Computed values

- Zr2SrBaO6 in No. 123, +3.6% biaxial strain parallel to (001), zero out-of-plane strain: PBEsol calculated band gap 2.93 eV